Computed values

ZrSn in P4/mmm by r2SCAN => cell volume per atom 22.3 A^3/atom
Cu3Sb in No. 139 by HSE06 => heat of formation 0.02 eV atom⁻¹; vs expt.: Cu3Sb (phase not stated): formation enthalpy -2.5 kcal/mol (298 K)
BaZn2GaSi in I4mm by r2SCAN (remark: without LO-TO splitting) => highest Γ-point phonon frequency 266 1/cm
SrSn2Te3 in No. 164 by PET-OMAD-S (machine-learned potential) => min. optical phonon freq. at Γ (imag. as negative) 47.83 1/cm
TaAu in P4/mmm, on the lattice of TaPt by MS2 => density of states within about 0.2 eV of the Fermi energy 0.675 states/eV per atom, Fermi velocity averaged over the Fermi surface 6.390 10⁵ m/s
ScAuAg in No. 107, -2% [110] uniaxial strain by r2SCAN+SOC => cell volume per atom 18.1 A^3/atom
SrAuAg in No. 187 by PET-OMat-S (machine-learned potential) => C44 18.61 GPa, ν_VRH 0.342, isotropic aggregate VP 2.792 km s⁻¹, transverse acoustic velocity vT in polycrystalline form 1.368 km s⁻¹, Debye temperature (elastic) 152.9 K
KCl2 in No. 12 by PBEsol => density ρ 1.948 g cm⁻³, mean NN distance 2.656 Å, a-axis length 19.60 Å, cell parameter along the b axis 4.332 Å, cell length c 4.426 Å, lattice parameter β (conventional cell) 93.43 °
Ag3SbTe4 in C2/m by HSE12 => density of states within about 0.4 eV of the Fermi energy 0.332 states/eV per atom
Cs2SnCl2I2 in I4/mmm by WC => theoretical direct band gap 1.507 eV; vs expt.: optical gap 2.62 eV (powder, diffuse reflectance)
LaScNi2Ga2 in No. 12 by PBEsol => a-axis length 7.370 Å, cell parameter along the b axis 4.253 Å, cell length c 6.812 Å, density ρ 6.855 g cm⁻³, mean NN distance 2.635 Å, mean Sc–neighbor distance (12 nearest neighbors) 2.788 Å
MgHg2S3 in No. 71, at the lattice parameters of MgCd2S3 by PBEsol => density of states within about 0.2 eV of the Fermi energy 0.280 states/eV per atom
infinite-layer CaCuO2 by vdW-DF2 => highest Γ-point phonon frequency of the simulation cell 535.1 1/cm
Cs3K3Br2ClI3 in No. 8 by r2SCAN+D4 (remark: doubtful: it includes the strain energy of another functional's geometry) => heat of formation -2.02 eV atom⁻¹
MgCd2ZnTe4 in No. 38 by PBEsol (remark: doubtful) => εs 10.8
TaWGeSi3 in No. 99, biaxially strained by -0.8% in the (100) plane by PBEsol => cell volume per atom 14.1 A^3/atom